First-principles data

| Crystal | Space group | Case | Functional | Result |
|---|---|---|---|---|
| grattarolaite (Fe$_{3}$O$_{7}$P) | - | - | r2SCAN+U | gain of a spin spiral over the lowest collinear order 0.0 meV per magnetic atom; twist of the spin spiral 0 ° per nm; angle from collinear of the spiral's nearest spins that turn 0.00 ° |
| ScPt3Al | Cmmm | - | HSE06 | calculated band gap 0.00 eV |
| GeSe$_{4}$Te | P2$_{1}$/m | - | PET-MAD, harmonic, on a structure that the potential relaxed and DFT didn't | lowest optical phonon at Γ (negative if imaginary) by a learned potential 25 cm⁻¹; highest phonon at Γ without the LO shift by a learned potential 299 cm⁻¹; lowest phonon among the waves that double the cell (negative if imaginary) by a learned potential 10 cm⁻¹; most imaginary phonon (negative, or 0 if there is none) by a learned potential 0 cm⁻¹; top of the phonon spectrum by a learned potential 300 cm⁻¹; mean phonon frequency by a learned potential 133 cm⁻¹ |
| Cd$_{3}$Te$_{4}$Zn(331) surface | P-43m | - | r2SCAN+rVV10 | surface energy 0.47 J/m² |
| TiNb2O4 | P1 | - | r2SCAN+U | net moment 0.03 μB per atom |
| Ga$_{3}$U$_{2}$Zn(20-21) surface | P6$_{3}$/mmc | - | r2SCAN | surface energy 1.32 J/m² |
| LiMn2MoO4 | I4/mmm | - | r2SCAN+U | volume 10.6 Å³ per atom |
| Be$_{2}$O$_{8}$P$_{2}$V | P-3c1 | - | r2SCAN+U | largest atomic moment 2.37 μB; magnetisation 0.00 T; lead of parallel spins over the best other order -2 meV per magnetic atom |
| F$_{6}$SiSr | R-3m | - | HSE06 | calculated least direct gap 10.07 eV |
| Ga$_{2}$Mn$_{2}$Pa | I4/mmm | - | r2SCAN | calculated band gap 0.00 eV |
| Sb$_{4}$Sr$_{5}$V | R3 | - | r2SCAN | energy of formation -1.08 eV per atom |
| Mn$_{3}$Sb$_{8}$Zr | R-3 | - | r2SCAN | bulk modulus 58 GPa |
| Al$_{3}$HfSi | I-4m2 | - | r2SCAN | energy of formation -0.31 eV per atom |
| LaMoN$_{3}$ | R-3 | - | r2SCAN | net moment 0.00 μB per atom |
| FeGeTe | C2/m | - | LDA, by the generalised Bloch theorem | gain of a spin spiral over the lowest collinear order, by the generalised Bloch theorem 6.3 meV per magnetic atom |
| Sr2La3Cr2Ti2N10 | I4/mmm | - | r2SCAN | density 5.86 g/cm³; energy above competing phases 74 meV/atom; cohesive energy 5.55 eV/atom; states at Fermi level 0.23 per eV per atom |
| OZr$_{3}$ | R-3c | - | r2SCAN | bulk modulus 139 GPa |
| Ga$_{2}$LaO$_{6}$Y | Pmn2$_{1}$ | - | r2SCAN | net moment 0.00 μB per atom |
| Be$_{2}$Cd$_{3}$O$_{5}$ | P2$_{1}$/c | - | r2SCAN | volume 10.7 Å³ per atom |
| Ba3CS | P4/nmm | - | r2SCAN | energy of formation -0.99 eV per atom |
| Cu$_{4}$Mn$_{3}$Te | Amm2 | - | r2SCAN | volume 14.6 Å³ per atom |
| AlBiGaLiMgPb | P3m1 | - | r2SCAN | energy of formation -0.11 eV per atom |
| Ag$_{2}$CCrF$_{6}$O$_{2}$ | P-1 | - | HSE06 | calculated band gap 1.81 eV |
| SnF4 | I4/mmm | - | r2SCAN+rVV10 | calculated least direct gap 4.40 eV |
| CoSi$_{9}$ | P-3m1 | - | r2SCAN | volume 17.6 Å³ per atom |
| CoF$_{7}$Sn | P2$_{1}$/c | - | HSE06+D3 | calculated band gap 4.38 eV |
| BiIn$_{5}$Se | P-3m1 | - | r2SCAN+rVV10 | density 7.01 g/cm³; energy above competing phases 98 meV/atom; cohesive energy 2.74 eV/atom; states at Fermi level 0.40 per eV per atom |
| AlNb3O6 | P1 | - | r2SCAN | density 5.54 g/cm³; energy above competing phases 144 meV/atom; cohesive energy 6.62 eV/atom |
| LaO$_{4}$Sb | P2$_{1}$/c | - | r2SCAN+rVV10 | volume 14.5 Å³ per atom |
| Sr8Mo8O23 | I4/mmm | - | r2SCAN | bulk modulus 178 GPa |
| CFe$_{2}$SiY | Cmcm | double counting: fixed, bands: r2scan, kelvin: 600 | r2SCAN+DMFT at 600 K with a fixed double counting | magnetic ions' share of the states at the poorer edge of the gap by DMFT, taken as 0 if there is no gap or a wide band sets it 0.00 % |
| As$_{2}$Cu$_{3}$ | R32 | - | r2SCAN+rVV10 | density 7.09 g/cm³; energy above competing phases 54 meV/atom; cohesive energy 3.65 eV/atom; states at Fermi level 0.55 per eV per atom |